Computed values

We ran LAK on r²SCAN geometries on a Ga atom (bonded to 5 O; 3.41 Å from the defect) at interstitial H (charge -1; as H on metal; nearest metals Zn at 1.6 Å, Zn at 1.8 Å, Ga at 2.8 Å, Ga at 3.0 Å and In at 3.1 Å) in a-InGaZnO4 (cooling rate 3 K/ps) (remark: such values missed their lab check; a learned potential made the glass; usually not the lowest form at this charge) and found that its ⁷¹Ga NMR quadrupolar coupling parameter C_Q is 11.2 MHz.